Computed values

Within optB88-vdW, orthorhombic ScAgAl intermetallic (Amm2, No. 38) is found to have a N(E) within ~0.4 eV of E_F of 0.709 states/eV per atom. monoclinic YSc2Pt6Pd3 intermetallic (C2/m, No. 12) was studied in HSEsol, where its N(E) within ~0.4 eV of E_F equals 0.521 states/eV per atom and its mixing enthalpy with respect to P4/mmm YPt2Pd and P4/mmm ScPt2Pd equals 10.35 meV atom⁻¹.